First-principles data

r²SCAN+rVV10 predicts that a neutral C atom on P's site in clean (111)A surface of InP with 2×2 reconstruction (lateral cell area of 1.80 nm²) (remark: this method missed its lab check; a carrier lies partly on the slab's underside) has a ΔE_seg(6→2, 3-fold site), negative = favourable of 0.16 eV and a ΔE(6→4), negative when favorable of 0.11 eV.